Calculated properties

Calculations on the surface step TaCl₅* + Si* → TaCl₄* + SiCl* on the Si-terminated TaSi₂(10-12) surface carrying 11.8 preadsorbed Si per nm² (1.53 nm² of surface per periodic cell) with RPBE//rev-vdW-DF2 (remark: the surface itself rearranges; the clean surface was searched harder than the layer) yield a ΔΔE_TS (covered − clean, each vs. gas phase) of -0.21 eV.